According to HSE06+D3(BJ), TiF (space group No. 166) ((0001) biaxial strain, ε = +2%) (remark: doubtful: the average over energy may be far from the value at the Fermi level itself, and can even change the other way) has a D(E) averaged from about 0.2 eV below to about 0.2 eV above EF of 0.149 states/eV per atom.